DFT results

- XeCl4 [I4/m], at 4 GPa: rVV10 mean electron effective mass 0.48 m_e
- ScAgLiAl [No. 216]: MACE-MPA-0 (machine-learned potential) (remark: without LO-TO splitting) highest zone-center phonon frequency 360 cm-1
- Li3ScBi2 [No. 164]: LDA density of states within about 0.2 eV of the Fermi level 0.170 states/eV per atom
- WNb3S7Te [No. 6], at p = 4.5 GPa: SOGGA density of states within about 0.4 eV of the Fermi level 0.608 states/eV per atom